Simulation summary

crystal & system & theory & remark & quadrupole coupling C_Q of ¹⁷O [MHz] \\
\hline
amorphous gallium zinc oxide with an atomic Ga:Zn ratio of 1:5 & O atom (bonded to 4 Zn; 3.61 Å from the defect) at an O vacancy holding one H (charge -1; as H on metal; the missing O was bonded to 2 Ga and 1 Zn; nearest metals Ga at 1.4 Å, Ga at 1.6 Å, Zn at 1.7 Å, Zn at 3.2 Å and Zn at 3.3 Å) & HSE06 on r²SCAN geometries & such values missed their lab check; a learned potential made the glass; it may ionize in a larger cell; metals trap two of the electrons, and in HSE06 such forms are almost never as stable as charge +1 & 4.69 \\